Relaxed structures from a DFT study of these cases:
- tris(acetylacetonato)ruthenium adsorbed on a full inhibitor layer of butanethiol (bound by BuSH → C4H9S* + ½ H2; 5.7 per nm²) on bare Ru(0001)
- the reaction Ru(acac)3 → C15H20O6Ru* + H* (by C-H scission; Ru(acac)3 = tris(acetylacetonato)ruthenium) at a full inhibitor layer of butanethiol (bound by BuSH → C4H9S* + ½ H2; 5.7 per nm²) on bare Ru(0001)
- the reaction Ru(acac)3 → Ru(acac)2* + acac* (Ru(acac)3 = tris(acetylacetonato)ruthenium) at a full inhibitor layer of butanethiol (bound by BuSH → C4H9S* + ½ H2; 5.7 per nm²) on bare Ru(0001)
- the reaction [C4H9S]* + Ru(acac)3 → acac* + [C4H9S]Ru(acac)2 (Ru(acac)3 = tris(acetylacetonato)ruthenium) at a full inhibitor layer of butanethiol (bound by BuSH → C4H9S* + ½ H2; 5.7 per nm²) on bare Ru(0001)
- tris(acetylacetonato)ruthenium adsorbed on a full inhibitor layer of butanethiol (bound by BuSH → C4H9S* + ½ H2; 5.7 per nm²), less one molecule per cell, on bare Ru(0001)
- the reaction Ru(acac)3 → C15H20O6Ru* + H* (by C-H scission; Ru(acac)3 = tris(acetylacetonato)ruthenium) at a full inhibitor layer of butanethiol (bound by BuSH → C4H9S* + ½ H2; 5.7 per nm²), less one molecule per cell, on bare Ru(0001)
- the reaction Ru(acac)3 → Ru(acac)2* + acac* (Ru(acac)3 = tris(acetylacetonato)ruthenium) at a full inhibitor layer of butanethiol (bound by BuSH → C4H9S* + ½ H2; 5.7 per nm²), less one molecule per cell, on bare Ru(0001)
- the reaction [C4H9S]* + Ru(acac)3 → acac* + [C4H9S]Ru(acac)2 (Ru(acac)3 = tris(acetylacetonato)ruthenium) at a full inhibitor layer of butanethiol (bound by BuSH → C4H9S* + ½ H2; 5.7 per nm²), less one molecule per cell, on bare Ru(0001)

They can include metastable forms and reference structures, such as a clean host or a free molecule. Learned potentials proposed many of the starting structures, and made any amorphous part.

A slab (C47H93O6Ru101S8, net moment 0.8 μB), relaxed in r2SCAN+rVV10 with the first 50 atoms held:
255
Lattice="13.485 0 0 -6.7425 11.6784 0 0 0 32.5" pbc="T T F"
Ru 0 1.557 6
Ru 2.697 1.557 6
Ru 5.394 1.557 6
Ru 8.091 1.557 6
Ru 10.788 1.557 6
Ru -1.349 3.893 6
Ru 1.348 3.893 6
Ru 4.045 3.893 6
Ru 6.742 3.893 6
Ru 9.439 3.893 6
Ru -2.697 6.229 6
Ru 0 6.229 6
Ru 2.697 6.229 6
Ru 5.394 6.229 6
Ru 8.091 6.229 6
Ru -4.046 8.564 6
Ru -1.349 8.564 6
Ru 1.348 8.564 6
Ru 4.045 8.564 6
Ru 6.742 8.564 6
Ru -5.394 10.9 6
Ru -2.697 10.9 6
Ru 0 10.9 6
Ru 2.697 10.9 6
Ru 5.394 10.9 6
Ru 1.348 0.779 8.126
Ru 4.045 0.779 8.126
Ru 6.742 0.779 8.126
Ru 9.439 0.779 8.126
Ru 12.136 0.779 8.126
Ru 0 3.114 8.126
Ru 2.697 3.114 8.126
Ru 5.394 3.114 8.126
Ru 8.091 3.114 8.126
Ru 10.788 3.114 8.126
Ru -1.349 5.45 8.126
Ru 1.348 5.45 8.126
Ru 4.045 5.45 8.126
Ru 6.742 5.45 8.126
Ru 9.439 5.45 8.126
Ru -2.697 7.786 8.126
Ru 0 7.786 8.126
Ru 2.697 7.786 8.126
Ru 5.394 7.786 8.126
Ru 8.091 7.786 8.126
Ru -4.046 10.121 8.126
Ru -1.349 10.121 8.126
Ru 1.348 10.121 8.126
Ru 4.045 10.121 8.126
Ru 6.742 10.121 8.126
Ru 0.013 1.548 10.249
Ru 5.387 1.557 10.237
Ru 8.093 1.554 10.226
Ru 10.792 1.557 10.232
Ru -2.705 6.244 10.23
Ru -0.006 6.229 10.233
Ru 8.091 6.229 10.248
Ru -4.047 8.574 10.234
Ru 4.05 8.561 10.231
Ru 0.008 10.906 10.242
Ru 2.703 10.907 10.234
Ru 2.683 1.56 10.262
Ru -1.358 3.888 10.25
Ru 1.358 3.886 10.255
Ru 4.041 3.891 10.263
Ru 6.737 3.898 10.25
Ru 9.444 3.894 10.255
Ru 2.696 6.228 10.272
Ru 5.397 6.232 10.25
Ru -1.354 8.553 10.257
Ru 1.352 8.557 10.255
Ru 6.741 8.563 10.257
Ru -5.387 10.909 10.261
Ru -2.703 10.907 10.257
Ru 5.398 10.902 10.258
Ru 12.187 0.743 12.345
Ru 1.343 0.777 12.314
Ru 4.014 0.764 12.332
Ru 6.788 0.778 12.295
Ru 9.438 0.762 12.303
Ru 0.014 3.132 12.32
Ru 5.42 3.108 12.317
Ru 10.793 3.102 12.316
Ru 8.092 3.156 12.311
Ru 4.044 5.417 12.343
Ru 9.426 5.421 12.32
Ru -1.358 5.453 12.297
Ru 1.327 5.471 12.311
Ru 6.741 5.473 12.281
Ru -2.695 7.762 12.324
Ru 0.003 7.826 12.326
Ru 2.693 7.767 12.327
Ru 5.427 7.764 12.34
Ru 8.066 7.78 12.325
Ru -1.352 10.114 12.3
Ru 1.341 10.125 12.314
Ru 4.05 10.124 12.309
Ru -4.056 10.164 12.347
Ru 6.755 10.157 12.292
Ru 2.7 3.14 12.37
S 10.785 1.427 14.041
S 5.439 1.452 13.993
S -4.08 8.584 14.015
S 4.061 8.569 13.999
S -0.221 4.622 14.093
S 0.082 9.349 14.111
S 3.608 4.223 14.334
S 8.728 4.317 14.279
H 7.257 6.171 14.891
H 6.53 4.597 15.271
C 7.456 5.178 15.312
H 2.149 5.924 15.298
H -1.957 3.672 15.392
H 1.512 8.012 15.449
H 5.985 9.98 15.516
H 9.211 0.58 15.622
C 2.529 4.96 15.641
H 3.982 11.33 15.59
C 10.3 0.654 15.658
C -1.032 4.171 15.684
H 1.681 4.28 15.724
H 6.353 8.292 15.738
C 0.583 8.536 15.69
H 5.761 0.035 15.834
C 5.461 1.086 15.79
C 4.288 8.71 15.816
C -4.38 8.833 15.814
H -5.168 9.587 15.849
H -0.193 7.794 15.883
H 7.356 2.082 16.012
H 4.429 1.177 16.136
H -1.973 6.053 16.067
C 5.722 9.1 16.12
H -2.746 10.182 16.128
H -0.369 3.442 16.16
H 4.031 7.731 16.223
H 8.704 7.889 16.191
H 3.55 9.437 16.165
H 1.869 1.978 16.345
H 2.08 0.236 16.367
H -2.374 8.509 16.516
H 0.47 0.901 16.613
C 6.411 1.98 16.562
H 5.982 2.986 16.633
C -1.294 5.36 16.58
C -3.157 9.275 16.586
H 1.497 10.256 16.606
C 8.01 5.27 16.724
H 8.926 5.874 16.714
C 1.526 1.061 16.831
H 11.873 1.54 16.825
H -0.358 5.897 16.76
C 0.745 9.496 16.85
C 10.787 1.408 16.872
H 10.35 2.413 16.872
C 3.227 5.068 16.986
H 3.935 5.904 16.985
H -0.196 10.026 17.022
H 8.317 4.273 17.054
H 3.829 4.17 17.172
H 6.612 6.785 17.286
C 6.007 9.37 17.61
H 10.628 4.448 17.742
C 7.008 5.857 17.706
H 6.151 5.179 17.795
H 1.463 5.991 17.789
H 7.043 9.09 17.823
H 5.963 10.443 17.815
H 7.158 0.443 17.858
C -1.888 4.926 17.919
H 2.066 8.185 17.925
C 6.671 1.418 17.956
C -3.521 9.537 18.047
H 3.455 2.338 18.078
C 2.194 5.239 18.101
C 1.141 8.74 18.116
H -4.304 10.296 18.1
H 9.338 0.532 18.185
C 10.42 0.691 18.166
H 1.641 4.299 18.209
H 4.134 11.374 18.172
C 1.767 1.075 18.318
H 8.474 2.556 18.326
H 0.375 7.982 18.32
H -1.248 4.162 18.375
H -2.646 6.894 18.417
H 5.013 7.577 18.363
H 5.714 1.228 18.451
H -3.971 8.633 18.475
H -1.861 10.853 18.471
C 5.087 8.643 18.583
H 4.073 9.052 18.562
C 2.877 1.788 18.809
C 7.524 2.335 18.815
C -2.063 6.094 18.878
H -1.582 9.171 18.937
C -2.334 9.963 18.893
O 0.965 0.382 19.02
H 7.021 3.286 18.996
H 8.4 6.883 19.007
C 7.606 6.136 19.077
H -1.095 6.514 19.167
H 2.132 10.338 19.201
C 1.318 9.625 19.342
C 10.871 1.462 19.397
H 11.955 1.58 19.406
H 10.42 2.458 19.418
C 2.786 5.646 19.442
H 3.219 6.648 19.396
H 8.046 5.235 19.513
H 4.952 3.176 19.638
H 5.464 8.739 19.6
H 0.412 10.194 19.558
H 3.577 4.96 19.749
H 7.753 1.886 19.784
H -2.579 5.792 19.792
H 6.857 6.52 19.773
H -2.65 10.201 19.91
C 3.337 1.824 20.126
H 2.027 5.645 20.227
H 1.55 9.023 20.224
H 10.603 0.943 20.319
C 4.58 2.588 20.474
H 5.36 1.892 20.792
H -3.751 7.933 20.946
O 0.175 2.14 20.965
H -0.25 4.692 21.047
Ru 1.028 0.337 21.056
O 2.806 1.231 21.125
H 3.752 9.704 21.066
O -4.821 10.207 21.094
H -1.798 3.88 21.189
O 5.948 11.189 21.191
H 4.371 3.243 21.322
C 8.108 9.169 21.567
C -0.865 4.089 21.719
C 5.763 10.023 21.687
C -4.458 7.997 21.774
H 8.487 7.057 21.873
C 6.748 9.057 21.904
C -0.169 2.79 22.009
C 4.327 9.709 21.995
H 6.422 8.107 22.306
H 4.208 8.747 22.49
H -1.086 4.66 22.619
H 3.912 10.502 22.622
H -3.876 8.165 22.685
O 1.102 0.27 23.052
C 0.034 2.389 23.334
C 0.641 1.207 23.783
H -0.307 3.073 24.1
C 0.799 0.976 25.259
H 1.862 0.983 25.512
H -6.326 11.665 25.516
H 0.289 1.73 25.854

A slab (C47H93O6Ru101S8, net moment 0.8 μB), relaxed in r2SCAN+rVV10 with the first 50 atoms held:
255
Lattice="13.485 0 0 -6.7425 11.6784 0 0 0 32.5" pbc="T T F"
Ru 0 1.557 6
Ru 2.697 1.557 6
Ru 5.394 1.557 6
Ru 8.091 1.557 6
Ru 10.788 1.557 6
Ru -1.349 3.893 6
Ru 1.348 3.893 6
Ru 4.045 3.893 6
Ru 6.742 3.893 6
Ru 9.439 3.893 6
Ru -2.697 6.229 6
Ru 0 6.229 6
Ru 2.697 6.229 6
Ru 5.394 6.229 6
Ru 8.091 6.229 6
Ru -4.046 8.564 6
Ru -1.349 8.564 6
Ru 1.348 8.564 6
Ru 4.045 8.564 6
Ru 6.742 8.564 6
Ru -5.394 10.9 6
Ru -2.697 10.9 6
Ru 0 10.9 6
Ru 2.697 10.9 6
Ru 5.394 10.9 6
Ru 1.348 0.779 8.126
Ru 4.045 0.779 8.126
Ru 6.742 0.779 8.126
Ru 9.439 0.779 8.126
Ru 12.136 0.779 8.126
Ru 0 3.114 8.126
Ru 2.697 3.114 8.126
Ru 5.394 3.114 8.126
Ru 8.091 3.114 8.126
Ru 10.788 3.114 8.126
Ru -1.349 5.45 8.126
Ru 1.348 5.45 8.126
Ru 4.045 5.45 8.126
Ru 6.742 5.45 8.126
Ru 9.439 5.45 8.126
Ru -2.697 7.786 8.126
Ru 0 7.786 8.126
Ru 2.697 7.786 8.126
Ru 5.394 7.786 8.126
Ru 8.091 7.786 8.126
Ru -4.046 10.121 8.126
Ru -1.349 10.121 8.126
Ru 1.348 10.121 8.126
Ru 4.045 10.121 8.126
Ru 6.742 10.121 8.126
Ru 0.015 1.549 10.246
Ru 5.387 1.557 10.237
Ru 8.092 1.554 10.232
Ru 10.791 1.559 10.228
Ru -1.358 3.89 10.248
Ru 6.737 3.898 10.246
Ru -2.706 6.247 10.234
Ru -0.005 6.227 10.233
Ru 5.398 6.233 10.243
Ru 8.091 6.227 10.241
Ru -4.048 8.575 10.234
Ru 4.049 8.559 10.237
Ru 6.742 8.564 10.244
Ru 0.007 10.903 10.24
Ru 2.703 10.903 10.245
Ru 2.687 1.561 10.267
Ru 1.358 3.887 10.258
Ru 4.04 3.895 10.257
Ru 9.446 3.896 10.254
Ru 2.696 6.232 10.277
Ru -1.358 8.554 10.261
Ru 1.352 8.556 10.258
Ru -5.387 10.909 10.26
Ru -2.704 10.91 10.255
Ru 5.395 10.897 10.259
Ru 12.195 0.744 12.328
Ru 1.339 0.779 12.313
Ru 4.011 0.766 12.338
Ru 6.786 0.778 12.296
Ru 9.424 0.755 12.303
Ru 0.013 3.132 12.324
Ru 5.419 3.106 12.312
Ru 10.796 3.1 12.316
Ru 8.091 3.161 12.312
Ru 4.046 5.423 12.343
Ru 9.423 5.428 12.319
Ru -1.357 5.45 12.299
Ru 1.327 5.471 12.313
Ru 6.738 5.477 12.278
Ru -2.703 7.762 12.331
Ru 0 7.818 12.324
Ru 2.7 7.764 12.341
Ru 5.415 7.772 12.325
Ru 8.059 7.778 12.316
Ru -1.349 10.11 12.303
Ru 1.347 10.126 12.317
Ru 4.058 10.121 12.325
Ru -4.06 10.163 12.345
Ru 6.755 10.155 12.289
Ru 2.698 3.14 12.368
S 10.793 1.437 13.989
S 5.459 1.497 13.989
S -4.146 8.601 14.029
S -0.223 4.623 14.103
S 4.097 8.542 14.05
S 0.021 9.353 14.073
S 3.582 4.249 14.332
S 8.742 4.326 14.277
H 7.227 6.134 14.932
H 6.55 4.537 15.305
C 7.46 5.144 15.342
H -2.002 3.735 15.408
H 2.245 6.007 15.376
C -1.062 4.211 15.697
H 1.64 4.383 15.726
C 2.539 4.997 15.673
H 5.03 7.147 15.725
H 1.01 7.992 15.741
C 4.816 8.219 15.722
H 5.767 8.759 15.718
H 7.937 9.581 15.667
H 5.539 11.166 15.738
H 9.95 0.198 15.827
C 10.736 0.955 15.761
C 5.602 1.567 15.812
H 7.58 2.418 15.795
C 0.158 8.677 15.776
C -4.751 8.837 15.756
H -0.617 1.123 15.931
H -0.751 8.089 15.912
H 7.543 0.684 15.993
H -1.97 6.114 16.04
H 5.044 2.466 16.099
H 8.3 7.881 16.057
C 12.075 0.436 16.248
H 5.076 0.685 16.189
H -0.422 3.474 16.191
C 7.038 1.607 16.291
H 10.409 1.851 16.292
H -3.252 10.242 16.362
H 2.991 1.432 16.603
C -1.301 5.424 16.571
H 8.941 5.83 16.745
H -0.357 5.954 16.743
H -2.836 8.564 16.678
C -3.663 9.284 16.704
H 1.224 10.314 16.672
C 8.027 5.221 16.75
H 3.623 9.681 16.751
H -0.53 10.427 16.814
H 1.577 0.381 16.861
H 3.022 8.033 16.883
C 3.935 8.638 16.88
C 0.314 9.73 16.854
H 1.418 2.125 16.982
C 3.275 4.968 17
H 4.122 5.66 16.971
H 8.339 4.218 17.056
C 2.089 1.285 17.194
H 3.7 3.97 17.162
H 6.801 6.81 17.497
H 10.661 4.442 17.724
H 6.094 5.217 17.674
C 12.095 0.277 17.768
C 7.063 1.781 17.807
C 7.034 5.774 17.76
C -1.91 5.016 17.911
H 1.912 6.296 18.012
H 9.073 2.557 18.058
H 6.587 2.739 18.053
C -4.185 9.419 18.132
H 4.493 11.349 18.077
H 6.246 11.399 18.068
H 8.969 0.806 18.162
H 11.218 2.21 18.231
H 1.549 4.593 18.237
C 2.374 5.316 18.186
C 4.676 8.476 18.206
C 0.378 9.072 18.228
H 5.595 9.074 18.176
H -5.003 10.147 18.16
H 6.434 1.01 18.266
H -0.503 2.178 18.279
H -2.859 6.927 18.299
H 4.995 7.436 18.304
H 1.232 8.388 18.252
C 8.453 1.734 18.418
H 4.254 2.15 18.447
H -1.225 4.338 18.428
H -0.511 8.449 18.351
H -4.623 8.463 18.449
C 12.081 1.604 18.506
C 2.353 1.233 18.675
H -2.585 10.737 18.726
C -2.222 6.201 18.809
H -1.306 6.712 19.111
C -3.09 9.841 19.098
C 3.552 1.765 19.175
C 7.533 5.708 19.196
H -2.341 9.055 19.205
H 8.45 6.286 19.32
H 1.35 10.702 19.28
O 1.439 0.692 19.375
C 3.856 8.86 19.426
H 3.502 9.891 19.358
C 0.477 10.056 19.384
H -0.409 10.692 19.435
H 8.413 1.805 19.508
H 7.752 4.677 19.488
C 3.131 5.314 19.509
H 4.011 5.96 19.462
H 2.983 8.214 19.54
H 12.07 1.459 19.585
H -2.738 5.889 19.719
H 3.462 4.304 19.753
H 6.791 6.104 19.895
H 5.742 2.935 20.107
H -3.489 10.075 20.085
H 2.509 5.663 20.335
H 4.456 8.778 20.334
H 0.563 9.534 20.34
C 3.959 1.784 20.513
H 0.315 5.165 20.521
C 5.335 2.272 20.868
H 6.011 1.418 20.975
O 0.823 2.784 21.016
H -1.235 4.709 21.217
H 3.649 11.548 21.236
H 8.652 7.972 21.315
O 12.857 0.486 21.431
Ru 1.334 0.881 21.393
C -0.176 4.861 21.444
O 3.264 1.396 21.51
O -4.937 10.621 21.687
H 5.3 2.785 21.829
C 0.399 3.561 21.933
C 5.619 11.086 21.909
C 7.716 9.735 22.054
C 4.134 11.138 22.124
H -0.103 5.654 22.187
C 6.334 9.929 22.222
C 8.308 8.371 22.273
H 3.709 10.163 22.356
H 5.763 9.085 22.586
H 7.592 7.674 22.705
H 10.664 0.144 22.95
H -4.303 8.448 22.921
C 0.393 3.289 23.309
O 1.234 1.054 23.376
C 0.815 2.117 23.947
H 0.032 4.082 23.95
C 0.805 2.043 25.447
H 0.25 1.159 25.764
H 1.83 1.922 25.805
H 0.37 2.93 25.902

A slab (C47H93O6Ru101S8, net moment 1.6 μB), relaxed in r2SCAN+rVV10 with the first 50 atoms held:
255
Lattice="13.485 0 0 -6.7425 11.6784 0 0 0 32.5" pbc="T T F"
Ru 0 1.557 6
Ru 2.697 1.557 6
Ru 5.394 1.557 6
Ru 8.091 1.557 6
Ru 10.788 1.557 6
Ru -1.349 3.893 6
Ru 1.348 3.893 6
Ru 4.045 3.893 6
Ru 6.742 3.893 6
Ru 9.439 3.893 6
Ru -2.697 6.229 6
Ru 0 6.229 6
Ru 2.697 6.229 6
Ru 5.394 6.229 6
Ru 8.091 6.229 6
Ru -4.046 8.564 6
Ru -1.349 8.564 6
Ru 1.348 8.564 6
Ru 4.045 8.564 6
Ru 6.742 8.564 6
Ru -5.394 10.9 6
Ru -2.697 10.9 6
Ru 0 10.9 6
Ru 2.697 10.9 6
Ru 5.394 10.9 6
Ru 1.348 0.779 8.126
Ru 4.045 0.779 8.126
Ru 6.742 0.779 8.126
Ru 9.439 0.779 8.126
Ru 12.136 0.779 8.126
Ru 0 3.114 8.126
Ru 2.697 3.114 8.126
Ru 5.394 3.114 8.126
Ru 8.091 3.114 8.126
Ru 10.788 3.114 8.126
Ru -1.349 5.45 8.126
Ru 1.348 5.45 8.126
Ru 4.045 5.45 8.126
Ru 6.742 5.45 8.126
Ru 9.439 5.45 8.126
Ru -2.697 7.786 8.126
Ru 0 7.786 8.126
Ru 2.697 7.786 8.126
Ru 5.394 7.786 8.126
Ru 8.091 7.786 8.126
Ru -4.046 10.121 8.126
Ru -1.349 10.121 8.126
Ru 1.348 10.121 8.126
Ru 4.045 10.121 8.126
Ru 6.742 10.121 8.126
Ru 5.388 1.558 10.239
Ru 8.092 1.554 10.226
Ru 10.79 1.557 10.232
Ru -2.705 6.244 10.229
Ru -0.005 6.229 10.231
Ru 8.091 6.229 10.248
Ru -4.046 8.572 10.233
Ru 4.05 8.562 10.23
Ru 0.009 10.906 10.24
Ru 2.703 10.908 10.235
Ru 0.014 1.546 10.252
Ru 2.688 1.562 10.253
Ru -1.359 3.887 10.25
Ru 1.358 3.885 10.253
Ru 4.041 3.89 10.265
Ru 6.736 3.897 10.254
Ru 9.445 3.893 10.257
Ru 2.697 6.228 10.27
Ru 5.398 6.232 10.251
Ru -1.353 8.552 10.256
Ru 1.351 8.557 10.254
Ru 6.742 8.561 10.251
Ru -5.388 10.908 10.26
Ru -2.7 10.907 10.251
Ru 5.401 10.903 10.261
Ru 1.366 0.782 12.327
Ru 4.01 0.757 12.325
Ru 6.786 0.776 12.294
Ru 9.427 0.76 12.306
Ru 0.012 3.14 12.315
Ru 5.416 3.106 12.321
Ru 10.794 3.108 12.317
Ru 8.09 3.155 12.31
Ru 4.042 5.419 12.344
Ru 9.425 5.423 12.32
Ru -1.357 5.452 12.297
Ru 1.327 5.468 12.311
Ru 6.742 5.474 12.283
Ru -2.696 7.761 12.324
Ru 0.001 7.824 12.322
Ru 2.69 7.767 12.325
Ru 5.42 7.769 12.337
Ru 8.069 7.785 12.327
Ru -4.043 10.146 12.331
Ru -1.352 10.113 12.297
Ru 1.341 10.123 12.314
Ru 4.043 10.113 12.304
Ru 6.759 10.141 12.302
Ru 12.159 0.758 12.377
Ru 2.697 3.14 12.367
H 0.001 0.013 13.416
S 5.432 1.435 13.991
S -4.081 8.59 14.025
S 4.05 8.567 14.001
S 10.735 1.425 14.062
S -0.2 4.63 14.087
S 0.075 9.346 14.106
S 3.603 4.212 14.328
S 8.713 4.325 14.273
H 7.218 6.155 14.906
H 6.524 4.566 15.283
C 7.438 5.165 15.321
H 2.057 5.812 15.333
H -1.903 3.661 15.401
H 1.488 7.989 15.439
H 6.102 9.805 15.462
H 9.581 0.158 15.7
C 10.592 0.573 15.709
C -0.983 4.172 15.688
C 2.527 4.888 15.672
C 0.561 8.517 15.681
H 4.575 11.44 15.652
C 5.474 1.031 15.778
H 1.749 4.133 15.805
H 6.291 8.109 15.795
C 4.276 8.744 15.812
C -4.391 8.887 15.815
H -5.125 9.696 15.83
H -0.969 11.657 15.794
H -0.221 7.779 15.863
H 7.386 1.993 15.999
H 4.446 1.114 16.142
H 1.83 1.566 16.081
H -1.938 6.051 16.057
C 5.74 8.999 16.114
H 3.617 9.557 16.124
H -0.303 3.453 16.156
H 8.631 7.973 16.196
H -2.712 10.165 16.158
H 3.917 7.813 16.254
H 0.375 0.466 16.428
C 6.439 1.908 16.549
H -2.404 8.47 16.529
H 6.026 2.919 16.623
C -1.262 5.361 16.578
C -3.156 9.266 16.6
H 1.461 10.24 16.601
C 8 5.258 16.73
H 8.886 5.907 16.725
C 1.229 1.02 16.798
H 10.212 2.371 16.81
H -0.33 5.902 16.773
C 0.721 9.468 16.846
C 10.831 1.471 16.902
H 11.875 1.795 16.922
H 3.937 5.95 16.919
H 8.356 4.27 17.039
C 3.273 5.081 16.982
H -0.224 9.984 17.032
H 3.927 4.222 17.174
H 6.52 6.681 17.329
C 6.025 9.336 17.585
H 10.663 4.412 17.708
C 6.977 5.774 17.731
H 5.988 10.417 17.74
H 7.191 0.373 17.845
H 3.23 2.308 17.844
H 6.164 5.045 17.82
H 1.488 5.928 17.831
H 7.06 9.065 17.812
C 6.687 1.34 17.943
C -1.873 4.919 17.906
H 2.073 8.169 17.893
C 1.561 0.987 18.137
C 2.279 5.236 18.136
C 1.143 8.71 18.101
C -3.53 9.529 18.058
H -4.284 10.317 18.1
H 9.443 0.49 18.21
C 10.504 0.757 18.211
H 8.457 2.518 18.326
H 1.795 4.267 18.305
H 0.391 7.942 18.311
H 4.321 11.496 18.266
H 5.726 1.135 18.422
H -1.221 4.175 18.378
H -2.705 6.865 18.373
H 5.022 7.583 18.409
H -4.013 8.636 18.474
H 4.083 9.068 18.529
H -1.851 10.803 18.523
C 2.72 1.722 18.6
C 5.095 8.658 18.581
C 7.517 2.265 18.815
C -2.105 6.087 18.852
C -2.34 9.91 18.921
O 0.826 0.264 18.959
H 6.988 3.197 19.015
H 8.303 6.883 19.029
H -1.601 9.105 18.951
C 7.574 6.071 19.098
H -1.159 6.542 19.159
H 2.122 10.325 19.168
H 4.811 3.143 19.346
C 1.326 9.595 19.325
C 10.85 1.605 19.426
H 10.341 2.573 19.392
C 2.908 5.737 19.43
H 3.195 6.787 19.352
H 11.924 1.783 19.469
H 8.093 5.199 19.506
H 5.46 8.8 19.598
H 0.411 10.144 19.559
H 3.805 5.169 19.68
H 7.76 1.804 19.775
H -2.63 5.775 19.757
H 6.808 6.378 19.813
C 3.25 1.744 19.86
H -2.657 10.133 19.94
C 4.45 2.574 20.201
H 1.589 8.996 20.2
H 2.216 5.643 20.27
H 10.573 1.103 20.354
H 5.256 1.937 20.573
H 0.042 4.697 20.68
O 0.272 2.155 20.84
Ru 1.016 0.312 20.935
O 2.813 1.071 20.892
H -3.986 7.81 20.95
H 4.189 3.261 21.011
O -4.929 10.15 21.026
H 3.622 10.008 21.126
H -1.52 4.094 21.199
O 5.887 11.245 21.168
C -0.488 4.25 21.523
C 7.97 9.16 21.572
C 5.664 10.106 21.698
C 8.853 7.97 21.814
C 0.119 2.918 21.853
C 6.619 9.113 21.943
H 8.283 7.066 22.021
C 4.222 9.846 22.024
H -0.48 4.934 22.37
H 6.267 8.191 22.387
H 4.051 8.837 22.395
H -3.982 8.183 22.666
H 3.883 10.569 22.769
O 1.17 0.347 22.937
C 0.431 2.599 23.177
C 0.917 1.372 23.649
H 0.262 3.371 23.914
C 1.187 1.2 25.117
H 2.264 1.108 25.273
H 0.731 0.274 25.466
H 0.816 2.036 25.705
